Computed values

Compound  Symmetry  System  Method  Specific surface energy [J m-2]
Co1 Hf1 Si1  Pnma  (101) surface  r²SCAN  2.18